Al$_6$Ti$_7$ (space group #166) / MS0 / density of states within about 0.4 eV of the Fermi level 0.729 states/eV per atom
Al$_2$CuNi$_3$ (space group #65) / r²SCAN / formation energy -0.42 eV per atom
CaI$_2$ (space group #166), neutral I vacancy, iodine-rich, 36 atoms/cell / HSE06+D3(BJ) (remark: doubtful: it includes the strain energy of another functional's geometry) / formation energy 4.39 eV
InSbSe$_3$ (space group #36), freestanding sheet, 2-layer stack / GW (G0W0@PBEsol) / computed band gap 0.79 eV; vs experiment: bulk InSbSe3 (α, orthorhombic): band gap 1.1 eV
Be3ZnO4 (space group I-42m), (100) surface, 10.0 Å film / MACE-MPA-0 (machine-learned potential) / surface energy 2.67 J/m²
(100)-oriented NiCo$_2$W surface (space group #139), 3.6 Å slab / GGA-PBEsol / surface energy 3.41 J/m²
Ga$_3$PdLa$_3$Ge$_2$ (space group #189) / r²SCAN / formation energy -0.82 eV per atom
CmO$_2$ (space group #225) / GGA-PBEsol / lattice constant a 5.358 Å / density 12.05 g/cm³ / mean distance to the nearest neighbour 2.320 Å / shortest distance between two atoms 2.320 Å
In$_2$Pt$_3$ (space group #194), Ag incorporated on the Pt sublattice, on 1 of 24 sublattice sites / optB88-vdW / density of states within about 0.4 eV of the Fermi level 0.232 states/eV per atom
WSTe (space group #187), Cl incorporated on the Te sublattice, on 1 of 8 sublattice sites / rVV10 / substitution energy -0.91 eV
PdHfSi (space group #11), neutral Si vacancy (next to 6 Hf and 3 Pd), 36-atom cell, chemical potentials of the pure elements / MACE-MPA-0 (machine-learned potential) / formation energy 3.03 eV
(110)-oriented CuAu$_2$Sc$_3$ surface (space group #123), 9.4 Å slab / HSE12s / computed band gap 0.00 eV
YSO (space group Cmce) / HSE / lattice constant a 12.42 Å / lattice constant b 5.646 Å / lattice constant c 5.643 Å
SrVZnF6 (space group P312), (11-20) surface, 10.8 Å film / GGA-PBEsol / surface energy 0.60 J/m²
AuPS$_2$ (space group #6) / MS-PBEl (remark: doubtful: it includes the strain energy of another functional's geometry) / formation energy -0.08 eV per atom
BiSb3S8 (space group Cm) / HSE06+D3 / volume 24.2 Å³ per atom